DFT results

TASK run on Zr3Si5C8 (P3m1), As substituting for C (site 5 of 8), 1 in 24 finished: total spin magnetic moment of the cell = 1.006 μ_B, highest spin moment of any atom = 0.268 μ_B